First-principles data

Au2Zn3 (P-3m1) was studied in r2SCAN, where its ⟨q_Bader⟩(Au) equals -0.82 e and its ⟨q_Bader⟩(Zn) equals 0.55 e.
Within r2SCAN+U, Na3Ni3AsO8 (P-1) is found to have a m_h* (∥ b) of 0.84 mₑ and a hole effective mass at 30° from the a axis of 6.2 mₑ.
Within r2SCAN+rVV10, ZrRa₂Se₄ (I4/mmm, no. 139) is found to have an energy offset between the first and second valence bands of 0.00 eV.
MnO₂ (I4/m, no. 87) was studied in r2SCAN+U, where its bulk-to-shear modulus ratio equals 2.73, its compressional wave velocity equals 6.97 km/s, its transverse sound velocity equals 3.46 km/s, its mean acoustic wave velocity equals 3.88 km/s, its Debye temperature θ_D equals 515 K and its theoretical minimum κ_L equals 1.5 W/m·K.
Within r2SCAN, GaCu₆PtBa₂ (R3̄m, no. 166) (remark: metallic, and in good metals electrons carry most of the heat) is found to have a bulk-to-shear modulus ratio of 3.59, a compressional wave velocity of 3.64 km/s, a transverse sound velocity of 1.64 km/s, a mean acoustic wave velocity of 1.85 km/s, a Debye temperature θ_D of 203 K and a theoretical minimum κ_L of 0.53 W/m·K.
Within r2SCAN, VMgCsO₄ (P2₁/m, no. 11) is found to have an occupation n_5p per Cs atom of 6.0, a mean energy of the filled cesium 5p states measured from the valence band edge of -6.27 eV, an occupation n_3d per V atom of 3.0, a mean energy of the filled vanadium 3d states measured from the valence band edge of -2.72 eV, an occupation n_2p per O atom of 5.0 and a mean energy of the filled oxygen 2p states measured from the valence band edge of -1.68 eV.
Within r2SCAN+rVV10, BeK₂Rb₂P₂ (R3̄m, no. 166) is found to have a C11 of 32.5 GPa, a C12 of 12.2 GPa, a C13 of 9.0 GPa, a C33 of 46.2 GPa, a C44 of 3.3 GPa and a C14 of 1.4 GPa.
Mn₂Ce₅B₆ (R3̄m, no. 166) was studied in r2SCAN, where its density of states at the Fermi energy equals 0.82 per eV per atom.
SnZr₂Y (Cmcm, no. 63) was studied in r2SCAN, where its formation energy per atom equals -0.5 eV per atom.
Within r2SCAN, Mo₂Sr₅N₇ (P1̄, no. 2) is found to have a shear elastic modulus of 34.7 GPa, a Young's modulus of 89.5 GPa, a Poisson ratio (ν) of 0.29, a mass per unit volume of 4.84 g/cc, a bulk modulus B of 67.4 GPa and an A_U of 0.73.
Within r2SCAN+rVV10 shifted to the HSE06 gap, C₁₄H₁₀CuO₄ (P2₁/c, no. 14) is found to have a refractive index at 589 nm in a direction 24° from the a axis of 1.60, a n_b(589 nm) of 2.09 and a refractive index n for 589 nm light polarised at 25° to the c axis of 2.33.
Within r2SCAN, MoMgO₄ (P2/c, no. 13) is found to have a ⟨q_Bader⟩(Mg) of 1.78 e, a ⟨q_Bader⟩(Mo) of 2.87 e and a ⟨q_Bader⟩(O) of -1.16 e.
C₁₃H₁₃N₃O₂ (P2₁, no. 4) was studied in r2SCAN+rVV10, where its volume equals 10 Å³/atom.
Within r2SCAN, CuSrF₆ (R3̄m, no. 166) is found to have a principal EFG component V_zz at the Sr site of -2.07 ×10²¹ V/m², an asymmetry parameter of the electric field gradient at Sr of 0.10, a Sr NQCC (absolute value) of 15.2 MHz, a max. NQR freq. (Sr) of 2.54 MHz, a principal EFG component V_zz at the Cu site of 0.33 ×10²¹ V/m² and an asymmetry parameter of the electric field gradient at Cu of 0.95.
Within r2SCAN, Pd₃Y₂Sr (P4/mmm, no. 123) is found to have an ε_2^inter(3 eV) of 5.7 and an ε_2^inter(5 eV) of 8.6.
Within r2SCAN+U, NbCrO₄ (P2/c, no. 13) is found to have a formation energy per atom of -2.8 eV per atom.